DFT results

## SnCdS$_2$ (P4/mmm, tetragonal)
PBE results
volume: 22.7 Å³ per atom

## AuPb2Si2 (Aea2)
PBEsol results
remark: doubtful
density of states within about 0.2 eV of the Fermi level: 0.421 states/eV per atom

## TaVMoSi$_6$ (P2, monoclinic), +2.4% biaxial strain parallel to (001)
PBE results
lattice constant a: 4.789 Å
lattice constant b: 6.652 Å
lattice constant c: 4.678 Å
density: 6.408 g/cm³
mean distance to the nearest neighbour: 2.575 Å
shortest distance from Si to its first shell of neighbours: 2.553 Å

## Ge$_4$Te$_3$S, freestanding sheet, in-plane ε$_{xx}$ = ε$_{yy}$ = +2.4%
PBE0@PBE results
electron affinity: 2.99 eV

## Pb$_2$Ge$_2$C (Cm, monoclinic)
PBE results
density: 7.907 g/cm³
mean distance to the nearest neighbour: 2.340 Å
lattice constant a: 12.21 Å
lattice constant b: 3.501 Å
lattice constant c: 11.91 Å
β of the conventional cell: 109.5 °

## VPt$_2$Si$_3$ (Pmc2$_1$, orthorhombic), +2.4% biaxial strain parallel to (001)
r2SCAN results
calculated band gap: 0.00 eV

## Ba$_2$NbSnO$_6$ (I4/m, tetragonal)
MACE-MPA-0 (machine-learned potential) results
remark: doubtful
volume: 14.9 Å³ per atom

## Hf3ZrO8 (Amm2), +0.8% uniaxial strain along [100]
PBEsol results
volume: 11.0 Å³ per atom

## Ca2ZrTiO6 (P4/mmm)
PBE results
formation energy: -3.11 eV per atom

## Zr$_3$CN$_2$ (C2/m, monoclinic), C2/m configuration, 50% heteroatomic pairs
optB88-vdW results
formation energy: -1.74 eV per atom

## InGaAsSb (Pmm2, orthorhombic), +2.4% biaxial strain parallel to (100)
PBE+D3 results
volume: 30.1 Å³ per atom

## Ta$_2$Co (I4/mcm, tetragonal)
PET-OMat-S (machine-learned potential) results
formation energy: -0.24 eV per atom